| Formula | Symmetry | Functional | Remark | Excess enthalpy over a mechanical mixture of Ama2 Ba₂SiS₄ and Ama2 Ba₂SiTe₄ [meV per atom] |
|---|---|---|---|---|
| ordered Ba₂SiTe₂.₅S₁.₅ | P1 | DFT-LDA | doubtful: it includes the strain energy of another functional's geometry | -16.64 |